Computed values

Formula  Space group  Method  Result
Cu2(O2)(SeO4)  P2/c  r2SCAN+rVV10  magnetization M 0.00 Bohr magnetons per atom
LaAgMgSe3  P-1  r2SCAN+rVV10  volume per atom 23.4 Å³/atom